Simulation summary

crystal	case	method	remark	core-level Al 2p3/2 binding-energy shift (relative to the substrate's own line) [eV]
F/AlN(0001) at θ = 0.75 F per surface Al	surface Al atom (bonded to F and 3 N; 1.7 Å below the adsorbate-free surface's top heavy atom; one of 2 alike) beside intact adsorbed MoO2Cl2, areal coverage of 1.00 per square nanometer	HSE06 ΔSCF on r2SCAN+rVV10 geometries	its lab check passed, but had no case like this; the slab has an unscreened polarization field; the slab's own field lowers the top's lines by roughly 0.55 eV against the substrate's; a bond of the surface opens	-0.52
hydroxyl-terminated alpha-Al2O3(1-102) with 4.1 terminal and 4.1 bridging OH groups per square nanometer	surface Al atom (bonded to 5 O, and to Cl of the adsorbate; 1.6 Å below the adsorbate-free surface's top heavy atom) beside reacted SiMe3Cl (split into C3H9Si (on O) and Cl (on Al)), areal coverage of 0.82 per square nanometer	PBEsol ΔSCF on r2SCAN+rVV10 geometries	its lab check passed, but had no case like this; other products may be lower	0.23